1. NiInGaO₄ [P4₁22, No. 91]: r2SCAN+U volume 11.2 Å3/atom
2. Sr₂YCu₂O₆ [I4/mmm, No. 139]: DFT (r2SCAN) volume 12.8 Å3/atom
3. TaMo₂C₂ [C2/m, No. 12]: DFT (r2SCAN) volume 12.1 Å3/atom
4. ZnMn₂WO₆ [R3, No. 146]: r2SCAN+U+rVV10 volume 11.1 Å3/atom
5. CrAgGe₂ [C2/m, No. 12]: DFT (r2SCAN) volume 16.7 Å3/atom
6. CuHfSnO₅ [Cmc2₁, No. 36]: r2SCAN+rVV10 volume 10.9 Å3/atom
7. Y2Mn3Ni [R-3m]: DFT (LDA) volume 14.4 Å3/atom
8. ordered Hf₀.₅Ti₀.₅Mn₂ [Cmc2₁, No. 36]: DFT (r2SCAN) volume 15.2 Å3/atom